DFT results

At the r2SCAN level, the (11$\bar{2}$0) surface of trigonal indium gallium arsenide (In$_{2}$GaAs$_{3}$) (P3m1) (6.4 Å film) shows a computed energy gap of 0.7 eV.

According to LDA, rhombohedral ordered YAl$_{0.5}$Ga$_{0.5}$O$_{3}$ (R3) (remark: doubtful) has a harmonic mean of the directional hole effective masses of 1.095 m_e.

According to PBEsol, a sheet of niobium tin platinum selenide (NbSnPtSe$_{6}$) has a mean NN distance of 2.550 angstrom, a z$_{max}$ − z$_{min}$ of the atomic positions of 3.379 angstrom, a lattice parameter a of 3.633 angstrom, a b-axis lattice constant of 18.55 angstrom and an average distance between Se and its 3 nearest neighbours of 2.612 angstrom.

At the HSEsol level, the (11$\bar{2}$0) surface of rhombohedral silver copper bromide (AgCuBr$_{2}$) (R3m) (8.4 Å film) shows an ionization potential of 6.4 eV.

At the LDA level, a neutral Te vacancy in a sheet of GaGeTe (24-atom cell) (remark: doubtful) shows an electron affinity χ of 4.8 eV.

At the SevenNet-0 (machine-learned potential) level, the (10$\bar{1}$0) surface of wurtzite GaP (10.0 Å film) shows a specific surface energy of 0.6 J/m². In the lab, GaP (F-43m) shows a surface energy of 2 J/m² (single crystal, (111) face, indentation bend fracture).

At the MACE-MPA-0 (machine-learned potential) level, a sheet of alpha-TiBr$_{3}$ (1 layer) (remark: doubtful: it includes the strain energy of another functional's geometry) shows an enthalpy of formation of -1.4 eV/atom.

At the LDA level, the (11-20) surface of AgAl3 (P-6m2) (4.3 Å film) shows an E$_{vac}$ − E$_{F}$ of 4.3 eV.

At the PBE+D3(BJ) level, the (110) surface of zinc-blende AlN (9.3 Å film) shows an ionization potential of 5.6 eV. Measurements on AlN (P63mc) find an ionisation energy of 9.5 eV (air-exposed epitaxial film, unchanged after sputter and anneal, synchrotron ARUPS).

At the rev-vdW-DF2 level, the (110) surface of tetragonal gallium tin telluride (GaSnTe$_{2}$) (P4/mmm) (9.1 Å film) shows a near-Fermi-level density of states (DOS, window half-width ≈ 0.2 eV) of 0.406 states/eV per atom.

At the PBEsol level, rhombohedral Hf$_{4}$CN$_{3}$ (R$\bar{3}$m) shows a lattice parameter a of 3.198 angstrom, a unit cell dimension c of 31.32 angstrom, a D$_{calc}$ of 13.79 g cm⁻³, a mean NN distance of 2.250 angstrom and a minimum interatomic distance of 2.247 angstrom.

According to PBE+D3(BJ), TaNbW2SSe7 (Pm) has an enthalpy of formation of -0.7 eV/atom.